{"compound": "monoclinic YAuS₂", "space_group": "P2/m", "method": "HISS", "mean atomic volume [A^3/atom]": 24}
{"compound": "orthorhombic MnPt (platinum manganese)", "space_group": "Pmma", "experiment": "MnPt (P4/mmm): ordered moment 4.3 μB (for Mn, neutron diffraction)", "method": "DFT-PBEsol", "electronic DOS in a window of about ±0.4 eV centered on the Fermi energy [states/eV per atom]": 0.643, "maximum spin magnetic moment on a single atom [μ_B]": 3.356}